* ordered Sn0.4Ge0.6 [R-3m]: GGA-PBEsol DOS within ~0.2 eV of E_F 0.098 states/eV per atom
* L12 MnNi3: r²SCAN+SOC DOS within ~0.2 eV of E_F 0.480 states/eV per atom, maximum local spin moment 3.620 μB, max. abs. orbital moment on a single atom 0.033 μB [experimental value: ordered moment = 3.18 μB (for Mn, ordered alloy, average Mn moment)]
* Hf3Al2B4 [R32], +0.8% axial strain in the [1-100] direction: r²SCAN+SOC DOS within ~0.2 eV of E_F 0.112 states/eV per atom, total energy per atom referenced to zero strain 0.743 meV per atom, stress along the uniaxial loading direction (positive for tension) 2.354 GPa
* Cu5Ga [Cmmm]: r²SCAN+D3(BJ)-ATM DOS within ~0.2 eV of E_F 0.307 states/eV per atom
* Sc3PtZn2 [P-3m1]: optB86b-vdW DOS within ~0.2 eV of E_F 0.698 states/eV per atom
* LaCoNiP2 [I-4m2]: LDA DOS within ~0.2 eV of E_F 1.037 states/eV per atom, spin polarization ratio near the Fermi energy -11.52 %, maximum local spin moment 0.304 μB
* Ta4Pt [R-3m]: AM05 DOS within ~0.2 eV of E_F 0.991 states/eV per atom
* HfGe2 [Cmcm], +2% uniaxial strain along [001]: rev-vdW-DF2 DOS within ~0.2 eV of E_F 0.268 states/eV per atom, total energy per atom referenced to zero strain 3.288 meV per atom, stress along the uniaxial loading direction (positive for tension) 2.920 GPa
* NbAu2 [P6/mmm]: MS-PBEl DOS within ~0.2 eV of E_F 0.301 states/eV per atom, mean Fermi velocity ⟨v_F⟩ 6.653 10⁵ m/s
* titanium(II) selenide (TiSe) [P6_3/mmc], -1% axial strain in the [0001] direction: rMS-RPBEl DOS within ~0.2 eV of E_F 0.573 states/eV per atom, mean Fermi velocity ⟨v_F⟩ 2.486 10⁵ m/s, total energy per atom referenced to zero strain 1.029 meV per atom, stress along the uniaxial loading direction (positive for tension) -1.882 GPa
* BaAl3Si [I4mm]: SCAN DOS within ~0.2 eV of E_F 0.309 states/eV per atom
* Hf2Nb2Ga [I4/mmm]: OFR2 DOS within ~0.2 eV of E_F 0.885 states/eV per atom
* Hf2Ti2C [P-3m1]: r²SCAN DOS within ~0.2 eV of E_F 0.646 states/eV per atom
* Ta4CoSi [I422], +1.6% axial strain in the [110] direction: SG4 DOS within ~0.2 eV of E_F 0.911 states/eV per atom, total energy per atom referenced to zero strain 3.778 meV per atom, stress along the uniaxial loading direction (positive for tension) 4.790 GPa
* Ca2Rh2Hg [Immm]: r²SCAN DOS within ~0.2 eV of E_F 0.593 states/eV per atom
* NiW3B4 [Cm], +5.4% [100]/[010] shear strain: HISS DOS within ~0.2 eV of E_F 0.216 states/eV per atom, total energy per atom referenced to zero strain 21.02 meV per atom, shearing stress 12.69 GPa